Computed values

According to DFT (PBEsol), CrGa (Fd-3m) has a maximum atom-resolved spin moment of 1.703 Bohr magnetons. According to HLE16, SrMnIn3 (Pm-3m) (+1% uniaxial strain along [001]) has a maximum atom-resolved spin moment of 3.725 Bohr magnetons.